Formula & Case & Functional & Remark & Normal kinetic energy of GaF$_{2}$ at 11.8 fs [eV] & Normal kinetic energy of GaF$_{2}$ at 23.8 fs [eV] & Normal kinetic energy of GaF$_{2}$ at 38.8 fs [eV] & Normal kinetic energy of GaF$_{2}$ at 56.8 fs [eV] & Normal kinetic energy of GaF$_{2}$ at 82.3 fs [eV] & Normal kinetic energy of GaF$_{2}$ at 113.8 fs [eV] \\
\hline
OH-terminated a-InGaZnO$_{4}$, reconstructed, then dosed with HF at 6.9 nm⁻² & recoil ejection of GaF2 from the surface, single 11.92 eV recoil event, entire GaF$_{2}$ fragment knocked perpendicularly away from the surface, initially held by 2 Ga–O bonds with its Ga atom 1.08 Å lower than the highest atom, lateral cell area 1.16 nm², 0 K & r2SCAN molecular dynamics & a learned potential made the glass & 10.34 & 7.87 & 5.26 & 3.09 & 1.59 & 1.15 \\